- Pb4SeTeS2 in Cmmm: AM05 (remark: doubtful: the cell and its end members may not have kept one structure) energy relative to the composition-weighted average of Pb4SeTe3 and Pb4SeS3 in their Cmmm forms 40.43 meV per atom
- Pb4SeTe2S in Cmmm: r²SCAN (remark: doubtful: the cell and its end members may not have kept one structure) energy relative to the composition-weighted average of Pb4SeTe3 and Pb4SeS3 in their Cmmm forms 51.19 meV per atom